1. Ti6RuAl [C2/m], 99Ru Mössbauer effect: r²SCAN Ru Mössbauer shift δ (w.r.t. Ru metal) 0.13 mm/s, nuclear quadrupole coupling constant of ruthenium 0.29 mm/s, Ru-site Vzz 3.81 ×10²¹ V/m², ruthenium electric field gradient (EFG) asymmetry parameter 0.81
2. Hf2MnRh [P4/mmm]: r²SCAN worst-axis ρ0λ 22.2 ×10⁻¹⁶ Ω m²
3. Sc4HfIr5 [P4/mmm]: r²SCAN λ_dip (reflectance) 420 nm, reflectivity at the dip 34 %
4. CrV(PO4)2 [P1]: r²SCAN+U saturation magnetic polarisation Js 0.028 T